Computed values

r2SCAN+rVV10 predicts that hexagonal Na2LiSb (P6_3/mmc) has a mean atomic volume of 25.4 Å^3/atom.